r²SCAN+rVV10 with HSE06 band edges run on trigonal TiS₂(0001)/monoclinic NiPS₃(001) interface finished: valence band offset ΔE_v (positive if lower in NiPS₃) = 0.904 eV, conduction band offset ΔE_c (positive if lower in NiPS₃) = -1.47 eV
r²SCAN+rVV10 run on D03 LaMg₃(110)/bcc W(110) finished: W_sep = 2.95 J/m2, minimum interfacial distance = 2.77 Å, contact potential difference = -1.32 eV